Simulation summary

* tetragonal Ir2HgGa (#123): PBEsol (remark: doubtful) density of states within about 0.4 eV of the Fermi level 0.641 states/eV per atom